W(Hf) (site 4 of 5) in Hf₇TiC₂N₂ (space group Pmm2, #25) (substitution level 1/21) was studied in TM, where its density of states within about 0.4 eV of the Fermi level equals 0.462 states/eV per atom.
Ta₂CN (space group P3̄m1, #164) was studied in DFT-PBEsol, where its density of states within about 0.4 eV of the Fermi level equals 0.441 states/eV per atom.
Within DFT-HSE06, Sn(Ti) (7-fold site) in Ti₃B₄ (space group C2/m, #12) (substitution level 1/15) is found to have a density of states within about 0.4 eV of the Fermi level of 0.218 states/eV per atom.
Within DFT-r2SCAN, Co(Ir) (next to 2 In and 10 Ir) in Ir₈In (space group I4/mmm, #139) (substitution level 1/24) is found to have a density of states within about 0.4 eV of the Fermi level of 1.065 states/eV per atom, a spin polarisation near the Fermi level of 0.10 %, a net spin moment of the cell of 2.45 μB and a largest spin moment on one atom of 2.040 μB.
BaCoSi (space group P4/nmm, #129) was studied in DFT-PBEsol, where its density of states within about 0.4 eV of the Fermi level equals 0.726 states/eV per atom and its largest spin moment on one atom equals 0.000 μB.
Ni3Pt3Al2 (space group Fmmm) was studied in DFT-HSE06 (remark: doubtful: the cell isn't fully relaxed), where its density of states within about 0.4 eV of the Fermi level equals 0.237 states/eV per atom, its spin polarisation near the Fermi level equals -32.93 %, its largest spin moment on one atom equals 0.871 μB and its energy of mixing from Ni3Al and Pt3Al in the Pm-3m structure equals -135.0 meV/atom.
Cd substituting for Ta in TaB (space group Cmcm) (1 in 14) was studied in mBEEF, where its density of states within about 0.4 eV of the Fermi level equals 0.235 states/eV per atom.
MnFe (space group R3̄m, #166) was studied in DFT-PBEsol, where its density of states within about 0.4 eV of the Fermi level equals 1.341 states/eV per atom, its spin polarisation near the Fermi level equals 54.49 %, its largest spin moment on one atom equals 1.620 μB, its magnetocrystalline anisotropy (positive for an easy axis) equals 0.000 meV/atom, its magnetocrystalline anisotropy per volume (positive for an easy axis) equals 0.001 MJ/m³ and its orbital moment of the most magnetic element equals 0.032 μB.
Ta(Hf) in HfMn₄In (space group F4̄3m, #216) (substitution level 1/4) was studied in optPBE-vdW, where its density of states within about 0.4 eV of the Fermi level equals 1.507 states/eV per atom, its spin polarisation near the Fermi level equals -4.41 %, its net spin moment of the cell equals 32.64 μB and its largest spin moment on one atom equals 2.339 μB.
Within DFT-PBEsol, Co(Rh) (site 4 of 4) in W₂Rh₉Zn (space group P4/mmm, #123) (11.1% Co substitution) is found to have a density of states within about 0.4 eV of the Fermi level of 0.842 states/eV per atom.
Within DFT-r2SCAN, Ni₂In₃ (space group P3̄m1, #164) is found to have a density of states within about 0.4 eV of the Fermi level of 0.327 states/eV per atom.
Zn(Al) (site 2 of 4) in TiWPt₂Al₄ (space group Pmm2, #25) (substitution level 1/16) was studied in r²SCAN+SOC, where its density of states within about 0.4 eV of the Fermi level equals 0.503 states/eV per atom.
Pt substituting for Au in BaAuGe (space group P213) (12.5% Pt) was studied in DFT-HSE06, where its density of states within about 0.4 eV of the Fermi level equals 0.392 states/eV per atom.
Neutral v(Sr) (8-fold site) in Sr₄Mg₃ (space group P6/mmm, #191) (42-site supercell) was studied in DFT-r2SCAN, where its density of states within about 0.4 eV of the Fermi level equals 1.003 states/eV per atom.
Within DFT-PBEsol, SrPdP (space group P2₁3, #198) is found to have a density of states within about 0.4 eV of the Fermi level of 0.387 states/eV per atom, a shear modulus (Hill average) of 29.18 GPa, a Young's modulus (Hill average) of 78.23 GPa, an elastic constant C11 of 107.9 GPa, an elastic constant C12 of 68.69 GPa and an elastic constant C44 of 38.08 GPa.
Neutral Mn(Cu) in MnCuZn₆ (space group P4/mmm, #123) (32-site supercell) was studied in DFT-PBEsol, where its density of states within about 0.4 eV of the Fermi level equals 0.429 states/eV per atom, its spin polarisation near the Fermi level equals -26.99 %, its net spin moment of the cell equals 13.74 μB and its largest spin moment on one atom equals 3.090 μB.